First-principles data

| crystal | symmetry | system | method | electron affinity [eV] |
|---|---|---|---|---|
| hexagonal diamond silicon(10-11) slab | P63/mmc, hexagonal | H-terminated 4.4 Å slab | LDA | 3.6 |